DFT results

Formula; Symmetry; Theory; Result
C2GaMn4Sn; P-6m2; DFT (r2SCAN); ρλ figure of merit along the worst transport axis 55.6 ×10⁻¹⁶ Ω m²
BaCaAgZn; Amm2; DFT (r2SCAN); "ρλ figure of merit along the worst transport axis 30.8 ×10⁻¹⁶ Ω m²; charge-current spin polarization Pj -3 %"
Bi2Cs3; C2/c; r2SCAN+rVV10; "ρλ figure of merit along the worst transport axis 248 ×10⁻¹⁶ Ω m²; charge-current spin polarization Pj -100 %"
Ni2Ir; Cm; DFT (r2SCAN); "ρλ figure of merit along the worst transport axis 13.4 ×10⁻¹⁶ Ω m²; charge-current spin polarization Pj 41 %"
AlNi2Zr5; I4/mmm; DFT (r2SCAN); ρλ figure of merit along the worst transport axis 40.0 ×10⁻¹⁶ Ω m²
In6Sn2Sr; P-3m1; DFT (r2SCAN); ρλ figure of merit along the worst transport axis 45.4 ×10⁻¹⁶ Ω m²
Al2HfPd4Zr; P-6m2; DFT (r2SCAN); ρλ figure of merit along the worst transport axis 17.7 ×10⁻¹⁶ Ω m²
ScCu6Al6; Immm; DFT (r2SCAN); ρλ figure of merit along the worst transport axis 18.0 ×10⁻¹⁶ Ω m²
Pt3Y; P63/mmc; DFT (r2SCAN); ρλ figure of merit along the worst transport axis 13.0 ×10⁻¹⁶ Ω m²
Ag8Al2Ga; C2/m; DFT (r2SCAN); ρλ figure of merit along the worst transport axis 11.4 ×10⁻¹⁶ Ω m²
Pu2MnSi2; C2/m; DFT (r2SCAN); "ρλ figure of merit along the worst transport axis 62.5 ×10⁻¹⁶ Ω m²; charge-current spin polarization Pj -66 %"
La2MnZn3Ge4; P-4m2; DFT (r2SCAN); ρλ figure of merit along the worst transport axis 75.7 ×10⁻¹⁶ Ω m²
Ca2MgZn; Cmcm; DFT (r2SCAN); ρλ figure of merit along the worst transport axis 24.4 ×10⁻¹⁶ Ω m²
BaNi9P5; P63/mmc; DFT (r2SCAN); ρλ figure of merit along the worst transport axis 35.5 ×10⁻¹⁶ Ω m²
AuGa4Ni5; P4/mmm; DFT (r2SCAN); ρλ figure of merit along the worst transport axis 10.2 ×10⁻¹⁶ Ω m²
C3Si3Ta2V4; C2/c; DFT (r2SCAN); ρλ figure of merit along the worst transport axis 23.8 ×10⁻¹⁶ Ω m²
Au4Sn2GeBi; I4/mmm; DFT (r2SCAN); ρλ figure of merit along the worst transport axis 9.12 ×10⁻¹⁶ Ω m²
S2SnTa; P-6m2; DFT (r2SCAN); ρλ figure of merit along the worst transport axis 58.6 ×10⁻¹⁶ Ω m²
VRuRh4; Cmmm; DFT (r2SCAN); ρλ figure of merit along the worst transport axis 8.76 ×10⁻¹⁶ Ω m²
Ta4Al5; I4/mmm; DFT (r2SCAN); ρλ figure of merit along the worst transport axis 22.4 ×10⁻¹⁶ Ω m²
Ba2GaMg3; R-3m; DFT (r2SCAN); ρλ figure of merit along the worst transport axis 21.2 ×10⁻¹⁶ Ω m²
Y4ZnN2S; P-6m2; DFT (r2SCAN); ρλ figure of merit along the worst transport axis 330 ×10⁻¹⁶ Ω m²
Hf4ZnZr; P4/mmm; DFT (r2SCAN); ρλ figure of merit along the worst transport axis 20.4 ×10⁻¹⁶ Ω m²
NiPZr; P-6m2; DFT (r2SCAN); ρλ figure of merit along the worst transport axis 12.0 ×10⁻¹⁶ Ω m²
HfZr9In2; P4/mmm; DFT (r2SCAN); ρλ figure of merit along the worst transport axis 28.7 ×10⁻¹⁶ Ω m²
CuPd5Ti2; I4/mmm; DFT (r2SCAN); ρλ figure of merit along the worst transport axis 20.4 ×10⁻¹⁶ Ω m²
Ag3Mg; I4/mmm; DFT (r2SCAN); ρλ figure of merit along the worst transport axis 9.32 ×10⁻¹⁶ Ω m²
Cr5Ir6Mn; Immm; DFT (r2SCAN); ρλ figure of merit along the worst transport axis 10.7 ×10⁻¹⁶ Ω m²
Cr7NiO12; R3c; r2SCAN+U; "ρλ figure of merit along the worst transport axis 147 ×10⁻¹⁶ Ω m²; charge-current spin polarization Pj 32 %"
CuHf4Zn; P4/mmm; DFT (r2SCAN); ρλ figure of merit along the worst transport axis 31.9 ×10⁻¹⁶ Ω m²
InOY3; I4/mmm; DFT (r2SCAN); "ρλ figure of merit along the worst transport axis 46.4 ×10⁻¹⁶ Ω m²; charge-current spin polarization Pj 9 %"
Ca2Sr; P-3m1; DFT (r2SCAN); "ρλ figure of merit along the worst transport axis 24.4 ×10⁻¹⁶ Ω m²; charge-current spin polarization Pj -7 %"